Calculated properties

[r2SCAN+rVV10] α-cristobalite SiO2(101) with 4.9 single silanols per nm², etch step (*O)2SiF2 + CF4(g) → (*O)SiF3 + *OCF3 (CF4 breaking the Si-O back bond; once the site has reacted with 1 HF), 1.63 nm² cell (remark: charges from the smooth valence density): overall Bader (AIM) charge on the atoms of gas-phase origin at the TS geometry = -0.04 e, total QTAIM charge of the gas-derived atoms with the reaction products adsorbed = -0.28 e